Zn2GeSe4 (I-4); r2SCAN meta-GGA; m<sub>pol</sub> (holes) 0.68 m0
Ca<sub>2</sub>Ta<sub>2</sub>O<sub>7</sub> (calcium pyrotantalate) (C2/m); r2SCAN meta-GGA; m<sub>pol</sub> (holes) 7.5 m0